HSE06@PBE run on Ge3Si3N8 in Pm, -0.5% uniaxial strain along [001] finished: calculated lowest direct band-gap energy E_dir = 4.766 eV
DFT (PBEsol) run on hcp Cd, uniaxial strain ∥ [11-20]: +2.25%, transverse dimensions constant finished: lowest zone-center optical phonon frequency (negative if imaginary) = 37.75 1/cm